When the etch step (*O)3Si(NH2) + HF(g) → (*O)3SiF + NH3(g) (HF replacing NH2, with a neighbouring group of the surface as the proton's relay) on α-cristobalite SiO2(101) with 4.9 NH2 per nm² (1.63 nm² cell) is calculated with r²SCAN+rVV10 (remark: the surface is metastable, as it has a lower form), the zero-point energy term ΔZPE in the reaction barrier from the adsorbed state is 0.04 eV, the change in zero-point energy from the separated reactants to the transition state is 0.13 eV, the zero-point energy correction to the adsorption energy prior to reaction is 0.09 eV and the ZPE contribution to the overall reaction energy (reactants and products both separated) is 0.04 eV.
We ran r²SCAN+rVV10 on the etch step (*Ge)2(*GeF)GeF + Cl2(g) → (*Ge)2GeClF + *GeClF (Cl2 breaking the Ge-Ge dimer bond) on Ge(100)-(2×1), with one F on each dimer atom (1.28 nm² cell) (remark: a state is metallic, and so sensitive to the k-mesh) and found that its zero-point energy term ΔZPE in the reaction barrier from the adsorbed state is -0.03 eV and its change in zero-point energy from the separated reactants to the transition state is -0.01 eV.